[r2SCAN+rVV10] BaLa2Ga5 in R-3m: theoretical density = 5.86 g/cm3, decomposition energy ΔE_d (compound minus competing phases) = 12 meV atom⁻¹, cohesive energy of the solid = 3.96 eV atom⁻¹, DOS(E_F) = 0.56 per eV per atom
[r2SCAN+D4] LiBiSeI2 in P3c1: theoretical density = 5.24 g/cm3, decomposition energy ΔE_d (compound minus competing phases) = 48 meV atom⁻¹
[HSE06] C40 TaGe2: theoretical density = 11.31 g/cm3, decomposition energy ΔE_d (compound minus competing phases) = -18 meV atom⁻¹ [lab value: density = 11.28 g/cm³ (CrSi2 type, pycnometric)]
[r2SCAN+rVV10] BaCaCuH5 in Ama2: theoretical density = 3.79 g/cm3, decomposition energy ΔE_d (compound minus competing phases) = 40 meV atom⁻¹, cohesive energy of the solid = 3.03 eV atom⁻¹
[r2SCAN] Ni3GeSi5 in P3m1: theoretical density = 5.34 g/cm3, decomposition energy ΔE_d (compound minus competing phases) = 44 meV atom⁻¹, cohesive energy of the solid = 4.86 eV atom⁻¹, DOS(E_F) = 0.28 per eV per atom
[r2SCAN] Bi2Co2O7 in Fd-3m: theoretical density = 8.71 g/cm3, decomposition energy ΔE_d (compound minus competing phases) = 81 meV atom⁻¹, cohesive energy of the solid = 4.21 eV atom⁻¹
[r2SCAN] Ti2GeSi3 in Amm2: theoretical density = 4.77 g/cm3, decomposition energy ΔE_d (compound minus competing phases) = 49 meV atom⁻¹, cohesive energy of the solid = 5.03 eV atom⁻¹, DOS(E_F) = 0.24 per eV per atom
[rev-vdW-DF2] orthorhombic PdS2 in Pbca: theoretical density = 4.93 g/cm3, decomposition energy ΔE_d (compound minus competing phases) = -27 meV atom⁻¹, DOS(E_F) = 0.07 per eV per atom [lab value: density = 4.71 g/cm³ (orthorhombic)]
[r2SCAN+rVV10] Ag16Cd7GaMoSi7Te8Se24 in Cm: theoretical density = 5.71 g/cm3, decomposition energy ΔE_d (compound minus competing phases) = 102 meV atom⁻¹, cohesive energy of the solid = 3.25 eV atom⁻¹, DOS(E_F) = 0.00 per eV per atom
[PBEsol] Ca3MoO6 in R-3: theoretical density = 3.81 g/cm3, decomposition energy ΔE_d (compound minus competing phases) = -19 meV atom⁻¹
[r2SCAN] Ca3Gd10Zr3S24 in P2/m: theoretical density = 4.44 g/cm3, decomposition energy ΔE_d (compound minus competing phases) = 142 meV atom⁻¹, cohesive energy of the solid = 5.48 eV atom⁻¹
[r2SCAN+rVV10] RhIn31Sb32 in Cm: theoretical density = 5.71 g/cm3, cohesive energy of the solid = 2.93 eV atom⁻¹, DOS(E_F) = 0.03 per eV per atom